* Ca4PAsI2 in C2/m, (010) surface, 4.4 Å film: PET-MAD-S 1.6 (machine-learned potential) surface energy 0.63 J/m²
* Au9HgSn2 in C2, (100) surface, 13.1 Å film: PBE+D3(BJ) (remark: doubtful: it includes the strain energy of another functional's geometry) surface energy 1.05 J/m²
* trigonal ScCu2AlO4 in No. 164, (11-20) facet, 4.5 Å film: rigid-ion Morse (force field) surface energy 1.23 J/m²
* tetragonal CuO in No. 131, (101) facet, 7.7 Å film: PW91 (remark: doubtful: it includes the strain energy of another functional's geometry) surface energy 0.82 J/m²
* tetragonal WMo2 in No. 139, (110) facet, 11.1 Å film: DFT-LDA (remark: doubtful: it includes the strain energy of another functional's geometry) surface energy 3.37 J/m²
* tetragonal FeCu3 in No. 123, (110) facet, 5.4 Å film: SevenNet-l3i5 (machine-learned potential) surface energy 1.67 J/m²
* FeAsS in P21/c, (010) surface, 5.6 Å film: DFT (PBE) (remark: doubtful: it includes the strain energy of another functional's geometry) surface energy 1.14 J/m²
* tetragonal MgTaNbO6 in No. 113, (100) facet, 9.5 Å film: MACE-MPA-0 (machine-learned potential) surface energy 0.86 J/m²